DFT results

substitutional Sc on the Al site at the 180° domain wall lying in the (21-30) plane of wurtzite AlN (IDB* with kinks every 2½ cells, wall stepping by motion of these kinks, +2% biaxial strain perpendicular to the polar axis, charge state 0, one defect per 82 Å² of wall area) was studied in PBEsol on r2SCAN+rVV10 geometries (remark: not checked against measurements), where its energy barrier for the domain wall to step through the defect in the easier direction equals 0.591 eV, its energy barrier for the DW to step through the point defect, hard direction of motion equals 0.598 eV, its overall energy barrier for the domain wall to pass the defect, easier direction equals 0.882 eV, its overall energy barrier for the domain wall to pass the defect, harder direction equals 0.928 eV and its barrier to domain-wall motion in the defect-free reference, same wall area equals 0.752 eV.
Zn on Si's site next to interstitial H in diamond cubic Si [Fd-3m] (charge 0, C1 but nearly Cs symmetry, local vibrational mode: the highest of 2, mainly a stretch of Si-H) was studied in r²SCAN (remark: a nearby empty level may soften the modes too much; rough, as the stretch pulls hard on its neighbours), where its Δω<sub>harm</sub> (H→D at the defect) equals -651.6 cm⁻¹, its harmonic H/D frequency ratio with the defect's H replaced by D equals 1.399 and its harmonic frequency shift on substituting ³⁰Si for ²⁸Si at a neighboring site 1.49 Å from the defect H atom equals -1.6 cm⁻¹.